Calculated properties

formula	symmetry	case	functional	E<sub>vac</sub> − E<sub>F</sub> [eV]
monoclinic K<sub>2</sub>OsBr<sub>6</sub>	#12	(110)-oriented surface, slab thickness = 11.7 Å	optPBE-vdW	5.4
tetragonal Zr<sub>2</sub>TiSi<sub>2</sub>	#127	(100)-oriented surface, slab thickness = 13.6 Å	HISS	3.4
orthorhombic La<sub>5</sub>CoAu<sub>2</sub>	#55	(010)-oriented surface, slab thickness = 12.4 Å	HSEsol	2.6
LaRhPdSbAs	-	(100)-oriented film, approximately 9 Å thick, indexed in the unit cell of the ordered structure	r²SCAN	4.1